Calculated properties

* Mg2Zn4Se5Te (Cm, #8), +1% biaxial strain in the (100) plane: DFT-HSE06 theoretical electronic band gap 2.04 eV
* Y2CoNi4Sn3 (P-4m2, #115): PET-OMat-S (machine-learned potential) lowest ω_opt(Γ) (< 0 if imaginary) 37.70 cm^-1